Simulation summary

Compound & Symmetry & Functional & Formation energy per atom [eV atom⁻¹] \\
\hline
VBrCl & P3m1 & r²SCAN+rVV10 & -1.52 \\
Br$_{3}$FSi & Pnma & r²SCAN+D4 & -1.50 \\